Calculated properties

hydrogenation of hfac* by H₂O* to hfacH* and OH* on Cu(111), Hhfac: hexafluoroacetylacetone (enol), hfac: hexafluoroacetylacetonate by harmonic transition-state theory on RPBE//rev-vdW-DF2 (remark: a lower minimum lies just before the saddle) => lg(k_f/s⁻¹) at 200 °C, site-normalised, unit coverages 0.4, lg(k_f/s⁻¹) at 300 °C, site-normalised, unit coverages 2.1, lg(k_f/s⁻¹) at 400 °C, site-normalised, unit coverages 3.3
4H-SiC, point defect Oᵢ, 4H polytype, charge -1, spin 1/2, about Cs symmetry, nucleus: C with 4 Si at 1.89 to 1.90 Å, 3.52 Å from the atom with the most spin, mean of 2 alike by PBEsol on HSE06 geometries (remark: this charge is never the stable one; probably depends on the cell's size) => A_iso(¹³C) 44.5 MHz, ¹³C anisotropic hyperfine parameter b (A∥ = a + 2b) 0.09 MHz, net unpaired spin inside the atomic Voronoi polyhedron 0.009 electrons
Ti2N [P42/mnm], Ni on Ti's site by optB86b-vdW on r2SCAN geometries (remark: not checked against measurements) => solution energy of Ni relative to bulk Ni and bulk Ti 2.51 eV
a-InGaZnO (In:Ga:Zn = 1:3:2), O atom (bonded to 2 Ga and 1 Zn; 2.88 Å from the defect) at an O vacancy holding one H (charge -1; as H on metal; the missing O was bonded to 2 In and 1 Ga; nearest metals Ga at 1.8 Å, In at 1.8 Å, In at 2.0 Å, Ga at 3.2 Å and Ga at 3.2 Å) by LAK on r2SCAN geometries (remark: such values missed their lab check; a learned potential made the glass; it may ionize in a larger cell; metals trap two of the electrons, and in HSE06 such forms are almost never as stable as charge +1) => ¹⁷O quadrupolar coupling constant C_Q -4.16 MHz
MoAs2 [C2/m], r2SCAN structure, axes b < c < a by r2SCAN + SOC + Boltzmann transport with a constant mean free path (remark: the same calculation in r2SCAN missed its lab check; a component's sign depends on the scattering that is assumed; so anisotropic that a polycrystal's value can lie far from the mean) => ordinary R_H at 295 K (low-field limit, directional average, negative if electron-like) -2.18 ×10⁻¹⁰ m³/C
surface site with coordination number 5 on α-AlF₃(011̄2), reaction Al* + 3 F* + 3 H2(g) → Al vacancy + AlH3(g) + 3 HF(g) at a top Al atom (originally bonded to 5 F), 1.92 nm² cell by rev-vdW-DF2//r2SCAN+rVV10 (remark: r2SCAN+rVV10 missed its lab check on which materials etch) => energy change of the overall reaction per etched atom 9.87 eV
ZnO:B (P63mc, [B] = 2.6×10²¹ cm⁻³, 6.25% of Zn sites), periodic array of neutral dopants, at the undoped r2SCAN lattice, no spin-orbit coupling by r²SCAN (remark: the same calculation in HSE06 missed its lab check; the Fermi level is uncertain) => E_F − E_VBM 2.620 eV, blue shift of the absorption edge 1.618 eV
anatase (TiO₂), point defect Va(Ti), in its lowest form at each charge by HSE06 (remark: not checked against measurements) => formation enthalpy change ΔH_f of the defect (q = -4, E_F = E_VBM) at -1.5% hydrostatic volumetric strain 70 meV, formation enthalpy change of the defect in charge state -4 with -2% equibiaxial strain in the (001) plane, Fermi energy at the valence-band edge 741 meV, strain-induced shift in formation energy for the lowest-energy defect orientation, uniaxial stress along [100], -1% strain, q = -4, E_F = E_VBM 167 meV
pair of neutral Ru and Ag atoms in vacuum, lowest electronic state found, relative to the separate atoms by scalar-relativistic r2SCAN (remark: not checked against measurements) => E_int at R = 2.4 Å -1.471 eV
tetragonal (P42/nmc) HfO₂:Eu with Eu at a cation-site fraction of 12.5% and compensating V_O at an O-site fraction of 3.12%, stress-free, one quasi-random Hf28Eu4O62 cell by HSE06 (remark: not checked against measurements; the tetragonal cell is distorted, and is tetragonal only on average) => tr(ε_∞)/3 4.35
amorphous InGaZnO4, O atom (neighbours Zn at 1.93 Å (which has 4 O), Zn at 1.97 Å (4 O), Zn at 2.10 Å (4 O), In at 2.10 Å (5 O); 2.32 Å from the defect) at an O vacancy holding one H (charge -1; as H on metal; the missing O was bonded to 1 Ga and 3 Zn; nearest metals Zn at 1.8 Å, Zn at 1.9 Å, Zn at 2.0 Å, Ga at 3.0 Å and In at 3.3 Å) by HSE06 ΔSCF on r2SCAN geometries (remark: not checked against measurements; a learned potential made the glass; it may ionize in a larger cell; metals trap two of the electrons, and in HSE06 such forms are almost never as stable as charge +1; without the cell's charged background, about 0.2 eV higher per unit of positive charge) => O 1s chemical shift in binding energy, referenced to the average of all O sites in the defect-free film -0.88 eV
gas-phase dissociation IrCp(CO)(NMe3)⁺ → IrCp(NMe3)⁺ (rearranged) + CO by ωB97M-V//ωB97X-D3(BJ) (remark: not checked against measurements) => energy change on dissociation at 0 K 2.12 eV
amorphous SiO2 between Ru(0001) electrodes with 1.1 more O per nm², Si atom (bonded to 4 O at 1.63 to 1.64 Å; 5.4 Å into the amorphous SiO2 from the electrode's outer plane) in a stack by PBEsol ΔSCF on r2SCAN geometries (remark: atoms' shifts narrowly missed their lab check; one small model of the interface; the shift's zero is unsure by a few tenths of an eV; the frozen core made Si's shifts 12% too large in test molecules) => ΔE_B(Si 2p) relative to the a-SiO₂ average taken 3–5.5 Å from the metal electrode 0.25 eV, initial-state Si 2p binding-energy shift, referenced to the average in the a-SiO₂ at 3–5.5 Å from the metal 0.16 eV, final-state screening component of the Si 2p XPS shift relative to the mean line 3–5.5 Å into the amorphous SiO₂ from the metal 0.09 eV
surface step Mo(CH₃)F₄* + H* → MoF₄* + CH₄* on the (110) face of molybdenum by optB88-vdW//rev-vdW-DF2 (remark: the same calculation in rev-vdW-DF2 missed its lab check; only an estimate, as no saddle converged) => transition-state energy relative to the separately adsorbed reactants 1.14 eV
amorphous SiO₂ with 4.1×10¹⁴ OH/cm², reaction O-H* + Ru(dmbd)(CO)3 → O-Ru(CO)3(dmbd·H)* (Ru(dmbd)(CO)3 = tricarbonyl(2,3-dimethylbutadiene)ruthenium) at a full inhibitor layer of butylphosphonic acid (bound by BuPO3H2 + OH* → PC4H10O3* + H2O; 3.4 per nm²), less one molecule per cell,, 1.45 nm² cell, gas at 10 Pa by transition-state theory on ωB97M-V//r2SCAN+rVV10 (remark: not checked against measurements; an unconfirmed saddle; one patch of a glass that a learned potential made; the product can fall back, so it assumes a further step that takes 1 s; the slab has a lower form; with estimated vibrations) => lg(r_net / s⁻¹) per site, competing pathways excluded, T = 150 °C -16.6, lg(r_net / s⁻¹) per site, competing pathways excluded, T = 250 °C -16.1, lg(r_net / s⁻¹) per site, competing pathways excluded, T = 350 °C -15.7
AlRu [Pm3̄m], unsupported (111) film with a thickness of 1.12 nm, made, 13 atomic layers, both faces Al-terminated by PBEsol on rescaled r2SCAN geometries (remark: this method missed its lab check on elements' work functions) => work function 4.58 eV
P(ads) on IrAl(110), Al/Ir-terminated by r2SCAN+rVV10//rev-vdW-DF2 (remark: the same calculation in rev-vdW-DF2 missed its lab check) => formation energy referenced to gas-phase PH₃ and H₂ -1.45 eV
transition state for diffusion of O into the Al-terminated γ-TiAl(110) surface, indices of the four-atom cell, 1.5 O atoms/nm², between its most stable site on the surface and that up to 2.15 Å deep by rev-vdW-DF2 => maximal displacement magnitude among host atoms 0.59 Å, energy penalty for host lattice deformation 1.01 eV
*Al(CH₃)₂F → *Al(CH₃)F + *CH₃ on the Al-terminated (110) facet of Al₃Ta by RPBE//rev-vdW-DF2 (remark: this method puts whole depositions too far uphill) => reaction energy for separately adsorbed reactants and products 0.12 eV
substrate-free ZrO₂ film 8 cation layers thick, cut parallel to the (112) plane of the tetragonal P42/nmc crystal, indexed on a 3.6 × 3.6 × 5.2 Å cell, with 3 × (O replaced by 2 F) on each face per 37 Å² cell by r2SCAN+rVV10 (remark: not checked against measurements; it may have no barrier to the lower form; only metastable) => surface stress component parallel to the 5.08 Å lattice vector (positive = tensile) 0.85 N/m, surface stress perpendicular to the 5.08 Å cell edge (tensile positive) -1.08 N/m, shear surface stress along the 5.08 Å cell edge (absolute value) 0.56 N/m
Ni₂GeP [Pbcm], r2SCAN structure, axes c < b < a by PBEsol + Boltzmann transport with a constant mean free path (remark: the same calculation in r2SCAN missed its lab check) => ordinary Hall effect (OHE) coefficient in a weak a-axis magnetic field at 295 K (negative for electrons) 1.46 ×10⁻¹⁰ m³/C, initial slope dρ_H/dB of the ordinary Hall resistivity for B ∥ b at 295 K (negative if electron-like) 0.275 ×10⁻¹⁰ m³/C, initial slope dρ_H/dB of the ordinary Hall resistivity at 295 K for B ∥ c (negative if electron-like) -1.24 ×10⁻¹⁰ m³/C, ordinary R_H at 295 K (low-field limit, directional average, negative if electron-like) 0.164 ×10⁻¹⁰ m³/C
gaseous TaOF3, name: trifluorooxotantalum by ωB97M-V//ωB97X-D3(BJ) => energy change of the cation on relaxation from the neutral geometry -0.89 eV
first-order saddle point on the gas-phase ligand-exchange pathway from SiBr₄ + AlH(CH₃)₂ to SiHBr₃ + Al(CH₃)₂Br, singlet path, step 2 of 2 by ωB97X-D3(BJ) => interatomic distance R(Si-Br) for the bond cleaved during the reaction 2.55 Å, MBO(Si–Br) for the bond broken during the reaction 0.61, interatomic distance R(Al-H) for the bond cleaved during the reaction 1.75 Å, MBO(Al–H) for the bond broken during the reaction 0.31, Si–H distance (bond formed in the reaction) 1.56 Å, Si–H Mayer BO (bond made in the reaction) 0.61
the gas-phase reaction AlH2(Me-amd) → AlH(CH3NC(CH2)NCH3) + H2, Me-amd: N,N'-dimethylacetamidinate by optB88-vdW//PBE0-D3(BJ) (remark: the same calculation in ωB97M-V missed its lab check) => molar enthalpy of reaction at 298 K 143.7 kJ/mol